## ordered Ge1.5Si1.5P4 [C2, monoclinic]
DFT-PBEsol results
calculated VBM–CBM gap: 0.00 eV

## HfVN2 [P-6m2, hexagonal], -1.2% biaxial strain in the (0001) plane
DFT-PBEsol results
calculated VBM–CBM gap: 0.00 eV

## Al3NP2 [P3m1, trigonal]
DFT-PBE results
bulk modulus B0: 97 GPa

## Cd7S5Se2 [I-4m2, tetragonal]
DFT-PBEsol results
electron effective mass m*: 0.09 m0

## HfSnO4 [P21/m, monoclinic], +0.5% biaxial strain in the (010) plane
DFT-PBEsol results
elastic strain energy: 0.371 meV atom⁻¹
average in-plane stress (σxx + σyy)/2 (tensile > 0): 1.312 GPa

## TeMoO6 [Pmm2, orthorhombic], at 3 GPa
DFT-PBE results
a-axis lattice constant: 3.786 Å
lattice constant b: 7.561 Å
unit-cell edge length c: 3.856 Å
density: 4.808 g/cm³
average nearest-neighbor distance: 1.856 Å
shortest center-to-vertex distance in the Te coordination polyhedron: 1.893 Å

## ordered Hf0.5Zr0.5Si2 [Amm2, orthorhombic], on the lattice of HfTiSi4
DFT-PBE results
average nearest-neighbor distance: 2.532 Å
Zr-site bond length averaged over the 10 nearest neighbours: 2.742 Å

## Pb2HfNbS6 [Pmm2]
DFT-PBE results
volume per atom: 25.4 Å³ per atom